Simulation summary

LaCoInGaBi in Pmm2, 2 + 2 superlattice by HSE06 hybrid DFT -> theoretical band gap 0.00 eV
Mg₂Cd₂CoCu₃ in #99, (1,1) superlattice by DFT (PBEsol) -> shear modulus (Hill average) 34.58 GPa, Young's modulus (Hill average) 92.51 GPa, highest zone-centre vibration of the computed cell 298.2 cm⁻¹, Poisson's ratio (Hill average) 0.338, longitudinal speed of sound in a polycrystal 4.390 km/s, transverse speed of sound in a polycrystal 2.173 km/s
W₃Au in #223 by HISS -> theoretical band gap 0.00 eV
BaHOBr in #186 by HSE06 hybrid DFT -> volume 23.9 Å³ per atom
AlB2-type niobium diboride in #191 by WC -> density of states within about 0.4 eV of the Fermi level 0.347 states/eV per atom
SiGeO4 in I-4, 3 + 3 superlattice by MS0 -> mean electron mass 0.69 electron masses
FePtCo₂Pd₈ in #6 by MACE-MPA-0 (machine-learned potential) -> energy of formation -0.02 eV per atom
Ni₄CuAgPb₂ in #25, (1,1) superlattice by r2SCAN meta-GGA -> mean distance from Ag to its 12 nearest neighbours 2.813 Å
theta-tantalum nitride in #187 by HSE06 hybrid DFT -> energy of formation -1.29 eV per atom [experiment: TaN (hexagonal): formation enthalpy = -251 kJ/mol (298 K)]
TiCoSi in Pnma by HSEsol -> theoretical band gap 0.00 eV
Ni4AlGaSi2Ge4 in P1, 1 + 1 superlattice by r2SCAN meta-GGA -> energy of formation -0.26 eV per atom
Ba₂CaMgPb₂ in #26, (1,1) superlattice by r2SCAN meta-GGA -> energy of formation -0.70 eV per atom
TlAgS in #129 by MN12-L -> onset of strong absorption (10 per μm) 1.414 eV, reflectance at 589 nm 35.06 %, refractive index at 589 nm 3.602, extinction coefficient at 589 nm 1.004, refractive index at 193 nm 1.637, extinction coefficient at 193 nm 1.919
Ti2GaO in P63/mmc by BEEF-vdW -> volume 13.1 Å³ per atom
gallium selenide, 2D slab, parallel-stacked bilayer with Se directly above non-interfacial Se by PBEsol+D3(BJ) -> electron affinity 3.90 eV
MgZnC in #129, (3,3) superlattice by PET-OMat-S (machine-learned potential) -> volume 12.6 Å³ per atom